{"formula": "gaseous MoMe6", "case": "name: hexamethylmolybdenum", "xc": "ωB97M-V//ωB97X-D3(BJ)", "remark": "not checked against measurements", "vertical ionization energy [eV]": 8.73, "adiabatic ionization energy (the cation is in loosely held pieces) [eV]": 5.35, "vertical electron affinity [eV]": 1.18, "adiabatic electron affinity [eV]": 2.00, "anion vertical detachment energy [eV]": 2.21}
{"formula": "carbon", "sg": "Fd-3m", "case": "substitutional antimony atom, q = +1, defect density 1×10²⁰ cm⁻³, without phonon-carrier scattering", "xc": "HSE06 (partly with r²SCAN force constants) + T-matrix and Boltzmann transport", "remark": "the same calculation in r2SCAN missed its lab check on dopants that give free carriers; from a small supercell, whose images affect the defect strongly", "reduction of the lattice thermal conductivity at 300 K [%]": 81, "added thermal resistivity at 300 K [m K/kW]": 1.6}
{"formula": "low-density a-InGaZnO4 (ρ = 4.75 g/cm³)", "case": "Zn atom (with a share of the trapped electrons; neighbours O at 1.92, 2.09 and 2.09 Å; nearest metal Zn at 2.32 Å; 2.51 Å from the defect) at interstitial H (charge -1; as a hydroxyl; nearest metals Zn at 2.4 Å, Zn at 2.4 Å, Zn at 2.5 Å, Zn at 2.5 Å and Ga at 2.6 Å)", "xc": "LAK ΔSCF on r²SCAN geometries", "remark": "not checked against measurements; a learned potential made the glass; it may ionize in a larger cell; metals trap two of the electrons, and in HSE06 such forms are almost never as stable as charge +1; without the cell's charged background, about 0.2 eV higher per unit of positive charge", "core-level Zn 2p binding-energy shift (relative to its element's mean in the defect-free film) [eV]": -0.44}
{"formula": "gas-phase reaction Ru(EtCp)2 + Si(OH)(NH2)3 → Ru(OSi(NH2)3)(EtCp) + EtCpH", "case": "second reactant: a molecular model of a silanol on nitride; surface modeled: silicon nitride; EtCpH: 1-ethylcyclopentadiene", "xc": "ωB97X-D3(BJ)", "Ru-C distance (reacting bond in the first reactant) [Å]": 2.16, "Ru-C Mayer bond order (reacting bond in the first reactant)": 2.42, "Hirshfeld charge on the Ru in the first reactant [e]": 0.30, "H-O distance (reacting bond in the second reactant) [Å]": 0.96, "H-O Mayer bond order (reacting bond in the second reactant)": 0.94}
{"formula": "silicon", "case": "substitutional sulfur atom neighboring a substitutional arsenic atom, charge +1, atom: As with 3 Si at 2.37 Å, part of the defect", "xc": "HSE06 ΔSCF on r²SCAN geometries", "remark": "such values missed their lab check; one k-point can split like atoms by about 0.3 eV", "core-level As 3d binding-energy shift (relative to As on Si's site at charge +1) [eV]": -1.18}
{"formula": "atomic H adsorbed on clean Cu(110)", "case": "areal density of adsorbates: 0.93 nm⁻²", "xc": "vdW-DF2", "shortest bond from adsorbate H to surface Cu [Å]": 1.67}
{"formula": "amorphous Si30B8O72 (borosilicate glass, 4 B : 15 Si)", "case": "reaction Si-O + HF → Si-F + H-O of one molecule with one Si-O bond, one bond chosen as representative, 1.61 Å long, coordination 4 O at the attacked Si and 2 Si at the leaving O, angle at that O 148°", "xc": "r²SCAN+rVV10", "remark": "the glass is a bond-switching model", "zero-point correction to the energy of the molecule beside the bond before it reacts (relative to the free gas and the empty glass) [eV]": 0.07, "zero-point correction to the transition-state energy (relative to the free gas and the empty glass) [eV]": 0.02, "zero-point correction to the reaction energy (from the free gas and the empty glass) [eV]": 0.11}
{"formula": "a-In–Ga–Zn–O with cation ratio In:Ga:Zn = 5:1:3", "case": "O atom (bonded to 4 In; 2.54 Å from the defect) at an O vacancy (charge +2; the missing O was bonded to 3 In and 1 Zn; nearest metals In at 2.3 Å, In at 2.3 Å, Zn at 2.6 Å, In at 2.6 Å and In at 3.7 Å)", "xc": "HSE06 on r²SCAN geometries", "remark": "such values missed their lab check; a learned potential made the glass", "quadrupole coupling C_Q of ¹⁷O [MHz]": 2.92}
{"formula": "Si0.5Ge0.5(100)-(2×1), with one H on each dimer atom, after replacing 3.3 H per nm² by F", "case": "reaction H(surface) + 1/2 F2(g) → F(surface) + 1/2 H2(g), 1.23 nm² cell", "xc": "HSE06//r²SCAN+rVV10", "remark": "r2SCAN+rVV10 missed its lab check on metals; one random arrangement of the alloy", "mean reaction energy (from zero up to this coverage) [eV]": -3.75}
{"formula": "LiMo6S8", "sg": "R-3", "case": "structure optimized with r2SCAN", "xc": "r²SCAN + Boltzmann transport with a constant mean free path", "remark": "this method missed its lab check; the bands' parts of the mean Hall coefficient nearly cancel, so unequal scattering could change even its sign", "ordinary weak-field Hall coefficient at 295 K (negative if electron-like) (field along a) [×10⁻¹⁰ m³/C]": 1.32, "ordinary weak-field Hall coefficient at 295 K (negative if electron-like) (field along c) [×10⁻¹⁰ m³/C]": 0.424, "ordinary weak-field Hall coefficient at 295 K (negative if electron-like) (averaged over directions) [×10⁻¹⁰ m³/C]": 1.02}
{"formula": "the reaction Ir(C2H4)2* → Ir(C2H4)* + C2H4* on Si-terminated IrSi(011) (axes b < a < c)", "xc": "rev-vdW-DF2", "remark": "this method puts whole depositions too far uphill", "reaction energy (each species adsorbed separately) [eV]": 0.09}
{"formula": "amorphous In-Ga oxide (In:Ga = 1:2)", "case": "O atom (bonded to 1 In and 2 Ga; to 2 In and 1 Ga without the defect; 2.08 Å from the defect) at an O vacancy holding one H (charge +1; as H on metal; the missing O was bonded to 2 In and 2 Ga; nearest metals Ga at 1.8 Å, Ga at 2.2 Å, In at 2.3 Å, In at 2.7 Å and Ga at 3.5 Å)", "xc": "LAK on r²SCAN geometries", "remark": "such values missed their lab check; a learned potential made the glass; includes a lasting rearrangement of the glass", "quadrupole coupling C_Q of ¹⁷O [MHz]": 4.10}
{"formula": "amorphous In-Ga-Zn oxide (In:Ga:Zn = 10:1:1)", "case": "O atom (of a hydroxyl; neighbours In at 2.15 Å (which has 6 O), In at 2.27 Å (5 O), In at 2.48 Å (6 O); H at 0.969 Å; 0.97 Å from the defect) at interstitial H (charge -1; as a hydroxyl; nearest metals In at 2.6 Å, Ga at 2.7 Å, In at 2.7 Å, In at 2.7 Å and In at 2.8 Å)", "xc": "r²SCAN ΔSCF", "remark": "a learned potential made the glass; it may ionize in a larger cell; metals trap two of the electrons, and in HSE06 such forms are almost never as stable as charge +1; without the cell's charged background, about 0.2 eV higher per unit of positive charge", "core-level O 1s binding-energy shift (relative to its element's mean in the defect-free film) [eV]": 1.72}
{"formula": "gaseous SiH3O", "case": "name: siloxy radical", "xc": "ωB97X-D3(BJ)", "Hirshfeld charge on the SiH3 group [e]": 0.21, "Hirshfeld charge on the O atom [e]": -0.21, "Hirshfeld spin population on the SiH3 group": 0.13, "Hirshfeld spin population on the O atom": 0.87}
{"formula": "gaseous TiCl2(NMe2)2", "case": "name: dichlorobis(dimethylamido)titanium", "xc": "ωB97X-D3(BJ)", "shortest Ti-Cl distance (center to ligand) [Å]": 2.230, "longest Ti-Cl distance (center to ligand) [Å]": 2.242, "Ti-N distance (center to ligand) [Å]": 1.837, "Cl-Ti-Cl angle [degrees]": 113, "smallest Cl-Ti-N angle [degrees]": 108, "largest Cl-Ti-N angle [degrees]": 111}
{"formula": "wurtzite AlN", "sg": "P63mc", "case": "interstitial H, in the growth that favours it most, with chemical potentials relative to the elements of -0.71 eV for H", "xc": "r²SCAN with HSE06 band edges", "remark": "not checked against measurements", "formation energy with Fermi level at valence band top (charge +1) [eV]": -0.31, "formation energy with Fermi level at valence band top (charge 0) [eV]": 3.67, "formation energy with Fermi level at valence band top (charge -1) [eV]": 6.18, "formation energy with Fermi level in mid gap [eV]": 2.49}